Simulation summary

## nickel vanadium selenide NiV$_{2}$Se$_{4}$, (010)-oriented film, ≈8 Å thick, Se → Te substitution at the outermost Se sites
r²SCAN results
remark: doubtful
magnetic moment: 0.4 μB per atom

## Ti3AuN (space group Pm-3m), neutral Au vacancy, 35-atom cell
r²SCAN results
density of states within about 0.4 eV of the Fermi level: 0.778 states/eV per atom
spin polarisation near the Fermi level: 23.39 %
net spin moment of the cell: 6.407 μB
largest spin moment on one atom: 0.283 μB